First-principles data

formula & space group & case & theory & remark & result \\
\hline
rhombohedral MoTi4C4N & R-3m & - & HSE & - & average DOS within approximately ±0.4 eV of the Fermi level 0.253 states/eV per atom \\
orthorhombic Cu2Y3 & Cmmm & - & r²SCAN & - & volume per atom 24.2 Å^3/atom \\
tetragonal Al5CuNi3Ir & P4mm & (1 1 0) surface, 6.2-Å-thick slab & r²SCAN & - & average DOS within approximately ±0.2 eV of the Fermi level 0.441 states/eV per atom \\
Co4Fe2CGe2 & - & film, in (101) orientation,, ~12 Å thick ({111} of the parent cubic lattice), outermost Co replaced by Ir & r²SCAN & doubtful & vacuum work function 4.53 eV \\
cubic InNb15 & Pm-3m & point defect In_{Nb} (q = 0) (site 3 of 4), Nb-rich environment, 32 atoms per supercell & GGA-PBEsol & - & formation energy 0.34 eV \\
monoclinic Sn2Au5Sb2 & C2/m & - & r2SCAN+SOC & - & average DOS within approximately ±0.4 eV of the Fermi level 0.373 states/eV per atom \\
trigonal Al5GaP6 & P31m & point defect Ge_{P} (site 2 of 3), on 1 of 18 sublattice sites & GGA-PBEsol & - & substitution energy 2.39 eV \\
hexagonal AlGaPd2Mg4 & P-6m2 & (11-20) surface, 10.9-Å-thick slab & r²SCAN & - & avg. NN distance rNN 2.654 Å; vertical distance between the film's topmost and bottommost nuclei 9.054 Å; min. internuclear distance 2.404 Å \\
orthorhombic CuBSSe & I212121 & point defect Ga_{B}, on 1 of 10 sublattice sites & r²SCAN & - & lattice parameter a 5.070 Å; lattice constant b 5.254 Å; c lattice constant 9.523 Å; avg. dopant–NN distance (4 neighbors) 2.309 Å; change in average atomic volume 2.894 % \\
cubic ordered AlAs0.25P0.75 & Pm-3m & - & r²SCAN & - & volume per atom 16.6 Å^3/atom \\
tetragonal Ga2CuAsTe2 & I-4m2 & (1 0 0) surface, 6.2-Å-thick slab & r2SCAN+rVV10+SOC & doubtful: it includes the strain energy of another functional's geometry & E_surf 0.65 J/m2 \\
monoclinic Ni8Fe4Y & C2/m & point defect V_{Ni} (q = 0) (10-fold site), pure-element reservoirs, 26-atom supercell & r²SCAN & - & formation energy 1.43 eV \\
monoclinic Zn10Co2Y & C2/m & point defect V_{Zn} (q = 0) (14-fold site), 26 atoms per supercell & SOGGA & - & average DOS within approximately ±0.4 eV of the Fermi level 0.536 states/eV per atom; spin polarisation near the Fermi level -21.90 %; total magnetic moment per cell 4.541 μ_B; highest spin moment of any atom 1.215 μ_B \\
Sr2AgGa3Ge4 & P-4m2 & neutral Ga vacancy (5-fold site), 30-atom cell & r²SCAN & - & mean radial shift ⟨Δr⟩ of the defect's first neighbours (negative if inward) -0.244 Å; maximum host-atom displacement 0.277 Å \\
monoclinic Y2I3 & C2/m & point defect V_{I} (q = 0) (site 3 of 3), 30 atoms per supercell & HSEsol & - & calculated largest Eg near the Fermi energy 0.931 eV; calculated HOMO-LUMO energy gap ΔEHL 0.931 eV; total magnetic moment per cell 1 μ_B; highest spin moment of any atom 0.184 μ_B \\
tetragonal NbScGe & P4/nmm & (0 0 1) surface, 22.1-Å-thick slab & HSE & - & average DOS within approximately ±0.2 eV of the Fermi level 0.730 states/eV per atom \\